DFT results

Na2CdCoO4 (I-4)
functional: r2SCAN+U
electron effective mass: 16.00 m_e

hexagonal ZrSeS (No. 186)
functional: r2SCAN+rVV10
electron effective mass: 0.75 m_e

monoclinic Co3BiRb2F12 (No. 12)
functional: r2SCAN+U
electron effective mass: 12.00 m_e

monoclinic C8H4Cu2IN5 (No. 15)
functional: r2SCAN+rVV10
electron effective mass: 10.00 m_e

tetragonal NbRb2I5Cl (No. 107)
functional: r2SCAN+rVV10
electron effective mass: 1.30 m_e

monoclinic DyRb3Cl6 (No. 14)
functional: r2SCAN+rVV10
electron effective mass: 2.70 m_e

trigonal CaSiP2O8 (No. 147)
functional: r2SCAN
electron effective mass: 0.52 m_e

monoclinic LaCa2SbO6 (No. 7)
functional: r2SCAN
electron effective mass: 0.65 m_e

triclinic C6H17Cl2N3O5Pt (No. 2)
functional: r2SCAN+rVV10
electron effective mass: 23.00 m_e

hexagonal RhAgO2 (No. 194)
functional: r2SCAN
electron effective mass: 0.49 m_e

SrGaO(BO3) (Pccn)
functional: r2SCAN
electron effective mass: 0.52 m_e

orthorhombic RhK2Br5 (No. 63)
functional: r2SCAN+rVV10
electron effective mass: 0.98 m_e